Formula & Symmetry & System & Theory & Remark & Energy of the pair relative to the two isolated defects [eV] \\
\hline
triclinic ordered ZnS₀.₂Te₀.₁Se₀.₇ & P1 & long dopant–dopant distance & Stillinger-Weber (force field) & doubtful: the cell, or its vacuum, may be too small for this result & -0.034 \\